First-principles data

* Co2 Ru1 Si6 (Immm): GGA-PBEsol near-Fermi-level density of states (DOS, window half-width ≈ 0.2 eV) 0.445 states/eV per atom
* HfWO5 (Pmn21), -1.5% uniaxial strain along [001], other dimensions held: r²SCAN ⟨dNN⟩ 1.882 Å, min. W–1NN distance 1.761 Å, d_max from W to its first coordination shell 2.165 Å
* PbSi4CGe4 (Imm2), +3% biaxial strain in the (001) plane: r²SCAN a 3.892 Å, b-axis lattice constant 4.032 Å, unit-cell edge length c 27.11 Å, theoretical density 4.855 g cm⁻³, ⟨dNN⟩ 2.343 Å, min. C–1NN distance 2.114 Å
* Mg1 Ni1 Zn1 (Imma), under an applied pressure of 3 GPa: GGA-PBE calculated Eg 0.00 eV
* Pb2 Sn2 Te5 Zn1 (P4mm): PET-MAD-S 1.6 (machine-learned potential) ΔEf -0.16 eV atom⁻¹
* Co3 Mg2 O5 (I-4m2), under an applied pressure of 12 GPa: GGA-PBE average volume per atom 10.9 Å^3/atom
* Fe1 Mn2 Te3 (R32), biaxially strained by -1.5% in the (0001) plane: GGA-PBE average volume per atom 20.8 Å^3/atom
* C1 O4 Si1 (P21): GGA-PBE theoretical density 2.618 g cm⁻³, ⟨dNN⟩ 1.420 Å, a 4.427 Å, b-axis lattice constant 7.548 Å, unit-cell edge length c 4.527 Å, lattice angle β of the conventional cell 119.2 degrees
* Cd1 Mg2 O4 Zn1 (Pm), biaxially strained by +1.6% in the (001) plane: MACE-MPA-0 (machine-learned potential) average volume per atom 13.5 Å^3/atom
* ScLuO3 (P3m1), -3% uniaxial strain along [1-100]: GGA-PBEsol a 3.401 Å, unit-cell edge length c 5.625 Å, theoretical density 7.685 g cm⁻³, ⟨dNN⟩ 2.114 Å, min. Sc–1NN distance 2.041 Å, d_max from Sc to its first coordination shell 2.102 Å
* Ca2TiZrO6 (P4/mmm): r²SCAN calculated Eg 2.89 eV
* tetradymite-type Sb2SeTe2, ε_biax = +2% in the (0001) plane, all other strains zero: SevenNet-l3i5+D3(BJ) (machine-learned potential) energy difference ΔE with respect to the unstrained lattice 6.563 meV/atom, mean in-plane normal stress in the tension-positive convention 1.690 GPa
* Ge2 Ni1 Pt1 (Pmn21), uniaxial strain ε = -3% along [010]: PET-OMat-S (machine-learned potential) average volume per atom 15.6 Å^3/atom
* YSc3InN5 (R3m): GGA-PBEsol ΔEf -1.56 eV atom⁻¹
* LaYTa2O8 (P2), +1% uniaxial strain along [010], other dimensions held: GGA-PBE calculated Eg 3.99 eV
* Cu3 In2 O6 Sc1 (C2/m), biaxially strained by -0.8% in the (001) plane: GGA-PBEsol d_max from O to its first coordination shell 1.823 Å, εzz (z normal to the (001) plane) 0.529 %